Calculated properties

| Compound | Space group | experiment | Method | Remark | Bulk modulus [GPa] |
|---|---|---|---|---|---|
| Mg4Cu2SnGe | P-6m2 | - | DFT (PBEsol) | - | 60 |
| Ba2ZnSeO6 | Fm-3m, no. 225 | - | hybrid DFT (HSE06) | - | 133 |
| Sc3InB4 | Pmmm, no. 47 | - | MACE-MPA-0 (machine-learned potential) | doubtful: it relaxed to a cell whose proportions differ from the given one's by over 8% | 110 |
| CaNiCu2 | R3m, no. 160 | - | hybrid DFT (HSE06) | - | 62 |
| BaCuAl3 | I4mm, no. 107 | - | PET-OMat-S (machine-learned potential) | - | 52 |
| ZrSiO4 | I-4m2 | ZrSiO4 (zircon, I41/amd): bulk modulus 225 GPa | DFT (PBEsol) | - | 107 |
| VMoSiGe | Pmm2, no. 25 | - | DFT (PBEsol) | - | 186 |
| MgLaSn | P63/mmc, no. 194 | - | hybrid DFT (HSE06) | - | 54 |
| TiPtAl | P63/mmc | - | DFT (PBEsol) | - | 175 |
| SrGe2Bi | P4/mmm, no. 123 | - | hybrid DFT (HSE06) | - | 48 |
| Ca2RhGaN | P4/mmm | - | DFT (PBEsol) | - | 82 |
| Ca2CdH6 | Fm-3m, no. 225 | - | DFT (PBEsol) | - | 49 |
| Sr2CuPdAl6 | Amm2, no. 38 | - | hybrid DFT (HSE06) | - | 68 |
| TaV2C2 | R-3m | - | DFT (PBEsol) | - | 254 |
| TiNbAu | P4/nmm, no. 129 | - | DFT (PBEsol) | - | 167 |
| PdAl | R-3m, no. 166 | - | PET-OMAD-S (machine-learned potential) | - | 154 |
| B7P3As2Sb2 | R3m, no. 160 | - | DFT (PBEsol) | - | 137 |
| ScKF4 | P4/mmm, no. 123 | - | SevenNet-0 (machine-learned potential) | - | 70 |
| AuAgF6 | R-3, no. 148 | - | DFT (PBEsol) | doubtful: two programs disagree under PBEsol | 15 |
| MgZnSn | P63/mmc, no. 194 | - | DFT (PBEsol) | - | 57 |
| ZnCdHg2SeS2Te | Pm, no. 6 | - | PET-OMat-S (machine-learned potential) | - | 46 |
| RhNiAl2 | Cmmm, no. 65 | - | HSE03 | doubtful: it relaxed to a cell whose proportions differ from the given one's by over 8% | 190 |
| Sc6Sn2O | Fm-3m, no. 225 | - | DFT (r2SCAN) | - | 86 |
| BeZn3S3Te | P3m1 | - | DFT (PBEsol) | - | 70 |
| Mg2LaTaO6 | R-3 | - | DFT (PBEsol) | - | 156 |
| W4SiC2P | P-6m2, no. 187 | - | DFT (PBEsol) | - | 254 |
| PbAs2Te4 | R-3m, no. 166 | - | rVV10 | - | 40 |
| LiLuPtSn | F-43m, no. 216 | - | DFT (LDA) | - | 120 |
| Na2AgInSe2 | P-6m2, no. 187 | - | DFT (PBEsol) | - | 34 |
| CaMg3Sb2N6 | P1, no. 1 | - | PET-OMat-S (machine-learned potential) | - | 104 |
| Hf2Mn3Ga | R-3m, no. 166 | - | DFT (PBEsol) | - | 199 |
| Sc2WC2 | C2/c | - | DFT (PBEsol) | - | 160 |